Simulation summary

According to r2SCAN, the SrZn3(100) surface (Pmmn) (6.4 Å thick) has a DOS within ~0.2 eV of EF of 0.505 states/eV per atom. At the rSCAN level, neutral Al_W in W2Al5 (P4/mbm) (42-atom host supercell, W-rich regime) (remark: doubtful: it includes the strain energy of another functional's geometry) shows a defect formation enthalpy ΔHf of 0.23 eV. According to HSE06+D3(BJ), MgCdI4 (R-3m) has a theoretical maximum bandgap in the neighbourhood of the Fermi energy of 3.349 eV and a theoretical energy gap between occupied and unoccupied states of 3.349 eV. According to rVV10, neutral V_Te (site 1 of 3) in Ti2MnTe6 (P-3m1) (36-atom cell, chemical potentials of the pure elements) has a defect formation enthalpy ΔHf of 1.43 eV. According to HSE06+D3, a 2D sheet of ZrTeS4 (P2/m) (1-layer) has a CBM depth below vacuum of 4.51 eV. According to rVV10, a sheet of Sb2AsS2 (C2/m) (2 layers) has an E_vac − E_VBM of 4.52 eV. According to r2SCAN, the (010) surface of Cu2SnS3 (Imm2) (11.4 Å film) has an average nearest-neighbor distance ⟨dNN⟩ of 2.275 Å, a film thickness measured between the outermost atomic centers of 9.901 Å and a minimum interatomic distance of 2.226 Å. At the r²SCAN+SOC level, the Ta2Sn(101) surface (I4/mmm) (9.8 Å thick) shows an E_surf of 2.50 J/m^2. At the PBEsol level, neutral V_In in AgZnIn (P3m1) (supercell of 27 atoms) (remark: doubtful) shows a DOS within ~0.4 eV of EF of 0.330 states/eV per atom. According to LDA, neutral V_Se (site 4 of 5) in a sheet of Ga6Se5S (supercell of 36 atoms) has a CBM depth below vacuum of 4.73 eV. According to HISS, VMn2Se3 (Pm) has a theoretical maximum bandgap in the neighbourhood of the Fermi energy of 0.985 eV, a theoretical energy gap between occupied and unoccupied states of 0.985 eV and a highest spin magnetic moment among all atomic sites of 4.278 μB. At the OFR2 level, a neutral Pb-on-Te antisite (next to 3 K, 1 Pb and 2 Zr) in K2PbZrTe4 (P2/m) (32-atom cell, from the pure elements) (remark: doubtful: it includes the strain energy of another functional's geometry) shows a defect formation enthalpy ΔHf of 2.71 eV. According to PBEsol, RhCo5Pt2 (I4/mmm) has a DOS within ~0.4 eV of EF of 1.254 states/eV per atom, a DOS spin polarization near EF of -41.03 % and a highest spin magnetic moment among all atomic sites of 1.871 μB. According to r2SCAN, the Ru2CoAg(11-20) surface (P3m1) (4.0 Å thick) (remark: doubtful) has an E_surf of 2.24 J/m^2. At the r²SCAN+SOC level, the TaZn3(10-11) surface (P63/mmc) (9.4 Å thick) (remark: doubtful: it includes the strain energy of another functional's geometry) shows an E_surf of 2.26 J/m^2. According to HSE06+D3, SnCdSe2 (R3m) (remark: doubtful: two programs disagree under rev-vdW-DF2) has a V/N of 30.8 A^3/atom. According to r²SCAN+SOC, the (11-20) surface of Mo2CSi (P-6m2) (5.9 Å film) has a workfunction of 3.99 eV. According to PBEsol, MgPtSn (P-62m) (remark: without LO-TO splitting) has a maximum zone-center phonon frequency (no LO-TO splitting) of 252 cm-1. According to HSE06, the FePdNi3(001) surface (P-1) (10.7 Å thick) has a magnetic moment per atom of 1.26 μB per atom. At the HSEsol level, the SrMnSb2(101) surface (P4/nmm) (8.1 Å thick) (remark: not the ground state; doubtful) shows a workfunction of 3.83 eV. At the PBEsol level, Rb4Au2O (C2/m) shows a formation energy per atom of -0.49 eV atom⁻¹. According to r2SCAN, Hf substituting for Ca in Ca2Zn3InGa4 (C222) (1 in 6) has a DOS within ~0.4 eV of EF of 0.244 states/eV per atom. At the r²SCAN+D3(BJ) level, NbGeTe4 (Cmc21) shows a V/N of 27.9 A^3/atom. According to MS1, a 2D sheet of NaH3O2 (Pbca) (thickness of 2 layers) has an E_vac − E_VBM of 5.65 eV. According to r²SCAN+D3(BJ), neutral S_Se (site 2 of 9) in Ta4MoSSe9 (R3m) (45-atom cell, chemical potentials of the pure elements) has a defect formation enthalpy ΔHf of -0.55 eV. At the PBEsol level, CoIn (P6/mmm) shows a V/N of 16.8 A^3/atom. At the r2SCAN level, Ta4IrRhNi16 (P-1) shows a mixing energy relative to Ta2RhNi8 and Ta2IrNi8 in the C2/m structure of -0.265 meV atom⁻¹. At the LDA level, neutral V_Ge in SnGeBi2Te5 (R3m) (supercell of 36 atoms) shows a theoretical energy gap between occupied and unoccupied states of 0.000 eV. According to PBEsol, Nb2VW (Fm-3m) has a frequency of the lowest Γ-point optical mode (negative values denote imaginary frequencies) of 180.5 cm-1. At the HSE06 level, BaCa2PSb (P4mm) shows a V/N of 38.3 A^3/atom. According to r2SCAN, Fe2Co2PtNi (P-3m1) has a lattice parameter a of 4.074 Å, a unit-cell parameter c of 5.052 Å, a crystallographic density Dx of 11.05 g/cm^3, an average nearest-neighbor distance ⟨dNN⟩ of 2.454 Å and a minimum interatomic distance of 2.418 Å. At the PBEsol level, AlGaGeO5 (Cmc21) (remark: doubtful) shows a harmonic mean of the directional hole effective masses of 1.924 mₑ.